DFT results

r2SCAN + T-matrix and Boltzmann transport predicts that a B interstitial defect (B_i) in 4H-SiC (polytype 4H, defect charge +3, defect conc. 1E20/cm3, excl. free-carrier scattering, directional avg.) (remark: this method missed its lab check on dopants that give free carriers; the defect's scattering is probably a little low) has a lattice thermal conductivity at 300 K (free paths limited by boundaries to 20 nm) of 24.7 W/(m K), a lattice thermal conductivity at 300 K (free paths limited by boundaries to 100 nm) of 58.9 W/(m K) and a lattice thermal conductivity at 300 K (free paths limited by boundaries to 1000 nm) of 144 W/(m K).